r2SCAN run on Ni4GeSi3 (R3) (remark: doubtful: it includes the strain energy of another functional's geometry) finished: ΔH_f = -0.27 eV/atom
PBE run on Ti₂Fe₂Hf₂Ge₅ (Ibam) finished: ΔH_f = -0.50 eV/atom
PBEsol run on BaY₂FeO₅ (Immm) finished: ΔH_f = -2.82 eV/atom
PBE run on HgGeN₂ (P3m1) finished: ΔH_f = 0.50 eV/atom